r2SCAN gives orthorhombic La₂Mg₄IrPd (space group No. 38) a La 5d orbital occupancy per atom of 2.6, a centroid of the occupied La 5d PDOS (E_F = 0) of -1.95 eV, a La 4f orbital occupancy per atom of 0.2, a centroid of the occupied La 4f PDOS (E_F = 0) of -1.52 eV, an Ir 5d orbital occupancy per atom of 8.5 and a centroid of the occupied Ir 5d PDOS (E_F = 0) of -2.30 eV.
r2SCAN predicts that hexagonal Hf₂CuAl₃ (space group No. 194) has a Hf 5d orbital occupancy per atom of 3.2, a centroid of the occupied Hf 5d PDOS (E_F = 0) of -1.85 eV, a Cu 3d orbital occupancy per atom of 9.7, a centroid of the occupied Cu 3d PDOS (E_F = 0) of -3.66 eV, an Al 3p orbital occupancy per atom of 2.4 and a centroid of the occupied Al 3p PDOS (E_F = 0) of -3.54 eV.
r²SCAN+rVV10 predicts that triclinic C₂₈H₂₄N₄O₁₄S₆ (space group No. 2) has a N 2p orbital occupancy per atom of 1.8, a band center ε_2p − E_VBM of occupied N states of -8.16 eV, a S 3p orbital occupancy per atom of 3.5 and a band center ε_3p − E_VBM of occupied S states of -3.35 eV.
r²SCAN+rVV10 gives KEuPS4 (space group Pnma) a K 3p orbital occupancy per atom of 6.0, a band center ε_3p − E_VBM of occupied K states of -15.45 eV, a Eu 5d orbital occupancy per atom of 1.3, a Eu 4f orbital occupancy per atom of 6.9, a band center ε_4f − E_VBM of occupied Eu states of -0.11 eV and a P 3p orbital occupancy per atom of 2.8.
r2SCAN gives Y3InN (space group P63/mmc) an Y 4d orbital occupancy per atom of 1.8, a centroid of the occupied Y 4d PDOS (E_F = 0) of -2.22 eV, an In 5s orbital occupancy per atom of 1.2, a centroid of the occupied In 5s PDOS (E_F = 0) of -5.70 eV, an In 5p orbital occupancy per atom of 2.7 and a centroid of the occupied In 5p PDOS (E_F = 0) of -1.58 eV.
r2SCAN predicts that Ac2CdRuO6 (space group P21/c) has a Ru 4d orbital occupancy per atom of 5.8, a band center ε_4d − E_VBM of occupied Ru states of -3.88 eV, an O 2p orbital occupancy per atom of 4.8 and a band center ε_2p − E_VBM of occupied O states of -3.90 eV.
r2SCAN predicts that tetragonal Ta₄Co₄Si₇ (space group No. 139) has a Ta 5d orbital occupancy per atom of 4.3, a centroid of the occupied Ta 5d PDOS (E_F = 0) of -3.09 eV, a Co 3d orbital occupancy per atom of 8.1, a centroid of the occupied Co 3d PDOS (E_F = 0) of -2.45 eV, a Si 3p orbital occupancy per atom of 2.9 and a centroid of the occupied Si 3p PDOS (E_F = 0) of -4.85 eV.
r2SCAN gives rhombohedral GeNb₂O₆ (space group No. 160) an O 2p orbital occupancy per atom of 4.8 and a band center ε_2p − E_VBM of occupied O states of -3.13 eV.
r2SCAN gives orthorhombic KPt₅Ge₂ (space group No. 71) a Ge 4p orbital occupancy per atom of 2.7 and a centroid of the occupied Ge 4p PDOS (E_F = 0) of -4.78 eV.
r2SCAN predicts that orthorhombic Y₂Pt₂Sn (space group No. 65) has a Sn 5p orbital occupancy per atom of 2.9 and a centroid of the occupied Sn 5p PDOS (E_F = 0) of -2.63 eV.
r2SCAN gives Zr6CO2N3 (space group C2/m) a Zr 4d orbital occupancy per atom of 2.6, a centroid of the occupied Zr 4d PDOS (E_F = 0) of -4.14 eV, a C 2p orbital occupancy per atom of 3.3, a centroid of the occupied C 2p PDOS (E_F = 0) of -4.02 eV, an O 2p orbital occupancy per atom of 5.0 and a centroid of the occupied O 2p PDOS (E_F = 0) of -6.97 eV.
r2SCAN predicts that MgZr(SO4)3 (space group R3c) has a Zr 4d orbital occupancy per atom of 1.8, a band center ε_4d − E_VBM of occupied Zr states of -4.56 eV, a S 3p orbital occupancy per atom of 1.2, a band center ε_3p − E_VBM of occupied S states of -6.24 eV, an O 2p orbital occupancy per atom of 4.9 and a band center ε_2p − E_VBM of occupied O states of -2.95 eV.
r2SCAN predicts that orthorhombic CuInHfSe₄ (space group No. 74) has a Cu 3d orbital occupancy per atom of 9.8, a band center ε_3d − E_VBM of occupied Cu states of -1.60 eV, an In 5s orbital occupancy per atom of 1.0, a band center ε_5s − E_VBM of occupied In states of -6.30 eV, an In 5p orbital occupancy per atom of 1.6 and a Hf 5d orbital occupancy per atom of 2.5.
r²SCAN+rVV10 predicts that trigonal PbHgNpBr₆ (space group No. 163) has a Np 5f orbital occupancy per atom of 3.9, a band center ε_5f − E_VBM of occupied Np states of -1.69 eV, a Br 4p orbital occupancy per atom of 5.3 and a band center ε_4p − E_VBM of occupied Br states of -2.95 eV.
r2SCAN predicts that orthorhombic Mn₂CuSn₂ (space group No. 51) has a Mn 3d orbital occupancy per atom of 5.8, a centroid of the occupied Mn 3d PDOS (E_F = 0) of -2.80 eV, a Cu 3d orbital occupancy per atom of 9.8, a centroid of the occupied Cu 3d PDOS (E_F = 0) of -3.04 eV, a Sn 5s orbital occupancy per atom of 1.5 and a centroid of the occupied Sn 5s PDOS (E_F = 0) of -7.89 eV.
r²SCAN+U predicts that triclinic Li₂TlMnCl₈ (space group No. 2) has a Tl 6s orbital occupancy per atom of 1.0, a band center ε_6s − E_VBM of occupied Tl states of -5.98 eV, a Tl 6p orbital occupancy per atom of 1.3, a Mn 3d orbital occupancy per atom of 5.0, a band center ε_3d − E_VBM of occupied Mn states of -3.54 eV and a Cl 3p orbital occupancy per atom of 5.5.
r2SCAN gives rhombohedral LaCe₃Ac₄N₈ (space group No. 166) a N 2p orbital occupancy per atom of 3.9 and a centroid of the occupied N 2p PDOS (E_F = 0) of -2.32 eV.
r2SCAN gives TlEuMo2O8 (space group Pbcn) a Eu 4f orbital occupancy per atom of 6.1, a band center ε_4f − E_VBM of occupied Eu states of -1.15 eV, a Mo 4d orbital occupancy per atom of 3.4, a band center ε_4d − E_VBM of occupied Mo states of -4.09 eV, an O 2p orbital occupancy per atom of 4.7 and a band center ε_2p − E_VBM of occupied O states of -2.37 eV.
r2SCAN predicts that Ti3Ni2Ir (space group Cmmm) has a Ti 3d orbital occupancy per atom of 2.9, a centroid of the occupied Ti 3d PDOS (E_F = 0) of -2.44 eV, a Ni 3d orbital occupancy per atom of 8.8, a centroid of the occupied Ni 3d PDOS (E_F = 0) of -2.43 eV, an Ir 5d orbital occupancy per atom of 7.9 and a centroid of the occupied Ir 5d PDOS (E_F = 0) of -3.90 eV.
r2SCAN predicts that hexagonal Ti₅Bi (space group No. 189) has a Ti 3d orbital occupancy per atom of 3.0, a centroid of the occupied Ti 3d PDOS (E_F = 0) of -1.31 eV, a Bi 6s orbital occupancy per atom of 1.6, a centroid of the occupied Bi 6s PDOS (E_F = 0) of -12.31 eV, a Bi 6p orbital occupancy per atom of 3.7 and a centroid of the occupied Bi 6p PDOS (E_F = 0) of -4.25 eV.
r2SCAN predicts that tetragonal La₂Rh₅InB₂ (space group No. 127) has an In 5s orbital occupancy per atom of 1.1, a centroid of the occupied In 5s PDOS (E_F = 0) of -6.24 eV, an In 5p orbital occupancy per atom of 2.2, a centroid of the occupied In 5p PDOS (E_F = 0) of -2.76 eV, a B 2p orbital occupancy per atom of 2.3 and a centroid of the occupied B 2p PDOS (E_F = 0) of -3.98 eV.
r2SCAN gives orthorhombic TaV₃Mo₈ (space group No. 65) a Ta 5d orbital occupancy per atom of 3.9, a centroid of the occupied Ta 5d PDOS (E_F = 0) of -2.56 eV, a V 3d orbital occupancy per atom of 3.9, a centroid of the occupied V 3d PDOS (E_F = 0) of -1.57 eV, a Mo 4d orbital occupancy per atom of 5.2 and a centroid of the occupied Mo 4d PDOS (E_F = 0) of -2.57 eV.
r2SCAN predicts that Cu3AuAl2 (space group C2/m) has a Cu 3d orbital occupancy per atom of 9.8, a centroid of the occupied Cu 3d PDOS (E_F = 0) of -3.45 eV, an Au 5d orbital occupancy per atom of 9.6, a centroid of the occupied Au 5d PDOS (E_F = 0) of -6.02 eV, an Al 3p orbital occupancy per atom of 2.5 and a centroid of the occupied Al 3p PDOS (E_F = 0) of -4.56 eV.
r2SCAN gives orthorhombic NaSc(BH₄)₄ (space group No. 63) a Sc 3d orbital occupancy per atom of 1.6, a band center ε_3d − E_VBM of occupied Sc states of -1.73 eV, a B 2p orbital occupancy per atom of 2.8, a band center ε_2p − E_VBM of occupied B states of -1.17 eV, a H 1s orbital occupancy per atom of 1.0 and a band center ε_1s − E_VBM of occupied H states of -2.39 eV.